{"formula": "CdZnS2", "sg": "P-4m2", "case": "-1% biaxial strain in the (110) plane", "xc": "PBE", "lowest optical phonon at the zone centre (negative if imaginary) [cm⁻¹]": 69.22, "mean electronic relative permittivity": 6.109, "long-wavelength refractive index (mean over directions)": 2.471}
{"formula": "orthorhombic FeSb2", "sg": "#58", "xc": "r²SCAN", "lowest optical phonon at the zone centre (negative if imaginary) [cm⁻¹]": 93.94}
{"formula": "Sc3GaN", "sg": "Pm-3m", "xc": "MACE-MPA-0 (machine-learned potential)", "lowest optical phonon at the zone centre (negative if imaginary) [cm⁻¹]": 167.9}
{"formula": "tetragonal PdF2", "sg": "#136", "case": "on the lattice of CoF2", "xc": "PBEsol", "lowest optical phonon at the zone centre (negative if imaginary) [cm⁻¹]": -149.7}
{"formula": "WS2", "case": "sheet, +1% uniaxial strain along a shortest lattice vector, other dimensions held", "xc": "r²SCAN", "lowest optical phonon at the zone centre (negative if imaginary) [cm⁻¹]": 291.1}
{"formula": "hexagonal Ni6GaSn", "sg": "#187", "xc": "SevenNet-l3i5 (machine-learned potential)", "lowest optical phonon at the zone centre (negative if imaginary) [cm⁻¹]": 89.08}
{"formula": "tetragonal Ca2SO", "sg": "#123", "xc": "vdW-DF-C09", "lowest optical phonon at the zone centre (negative if imaginary) [cm⁻¹]": -149.4}
{"formula": "monoclinic Mg2GeSiN4", "sg": "#7", "xc": "PET-OMat-S (machine-learned potential)", "lowest optical phonon at the zone centre (negative if imaginary) [cm⁻¹]": 171.1}
{"formula": "tetragonal ordered In0.5Al0.5P", "sg": "#115", "case": "-3% uniaxial strain along [001]", "xc": "PBEsol", "lowest optical phonon at the zone centre (negative if imaginary) [cm⁻¹]": 95.02}
{"formula": "tetragonal RuPt2Ni", "sg": "#123", "case": "-3.6% uniaxial strain along [110], other dimensions held", "xc": "PBEsol", "lowest optical phonon at the zone centre (negative if imaginary) [cm⁻¹]": 118.3}
{"formula": "hexagonal HfZr3AlN3", "sg": "#187", "xc": "PET-OMAD-S (machine-learned potential)", "lowest optical phonon at the zone centre (negative if imaginary) [cm⁻¹]": 41.58}
{"formula": "AuCu3-type ThSn3", "xc": "r²SCAN", "lowest optical phonon at the zone centre (negative if imaginary) [cm⁻¹]": 71.70}
{"formula": "AgTe3", "sg": "Im-3m", "xc": "MACE-MPA-0 (machine-learned potential)", "lowest optical phonon at the zone centre (negative if imaginary) [cm⁻¹]": 55.01}
{"formula": "tetragonal GaAl2N3", "sg": "#119", "xc": "PBEsol", "lowest optical phonon at the zone centre (negative if imaginary) [cm⁻¹]": 211.3, "mean electronic relative permittivity": 4.988}
{"formula": "GaN", "case": "-1.5% biaxial strain in the (11-20) plane", "xc": "PBE+D3", "lowest optical phonon at the zone centre (negative if imaginary) [cm⁻¹]": 130.4}
{"formula": "Ga4N3Sb", "sg": "Amm2", "xc": "GFN1-xTB (tight binding)", "lowest optical phonon at the zone centre (negative if imaginary) [cm⁻¹]": 38.97}
{"formula": "rhombohedral ordered Mg0.5Hg0.5Se", "sg": "#160", "xc": "MACE-MPA-0 (machine-learned potential)", "lowest optical phonon at the zone centre (negative if imaginary) [cm⁻¹]": 36.75}
{"formula": "trigonal ordered Hg0.25Mg0.75S", "sg": "#156", "xc": "SevenNet-0 (machine-learned potential)", "lowest optical phonon at the zone centre (negative if imaginary) [cm⁻¹]": 38.21}
{"formula": "wurtzite MgTe", "case": "-1.5% biaxial strain in the (0001) plane", "xc": "MACE-MPA-0+D3(BJ) (machine-learned potential)", "lowest optical phonon at the zone centre (negative if imaginary) [cm⁻¹]": 31.25}
{"formula": "hexagonal AlNbC2", "sg": "#186", "case": "on the lattice of GaNbC2", "xc": "PBEsol", "lowest optical phonon at the zone centre (negative if imaginary) [cm⁻¹]": 99.75}
{"formula": "tetragonal SnSi2", "sg": "#119", "case": "+1.6% biaxial strain in the (110) plane, other dimensions held", "xc": "PET-MAD-S 1.6 (machine-learned potential)", "lowest optical phonon at the zone centre (negative if imaginary) [cm⁻¹]": 73.79}
{"formula": "trigonal PtNi3SnSi", "sg": "#156", "xc": "SevenNet-l3i5 (machine-learned potential)", "lowest optical phonon at the zone centre (negative if imaginary) [cm⁻¹]": 17.25}
{"formula": "Ga2TeSe", "case": "sheet, +1% uniaxial strain along a shortest lattice vector", "xc": "PET-OMat-S (machine-learned potential)", "lowest optical phonon at the zone centre (negative if imaginary) [cm⁻¹]": 46.95}
{"formula": "hexagonal ZrMoN2", "sg": "#187", "case": "+0.5% biaxial strain in the (0001) plane", "xc": "r²SCAN", "lowest optical phonon at the zone centre (negative if imaginary) [cm⁻¹]": 110.5}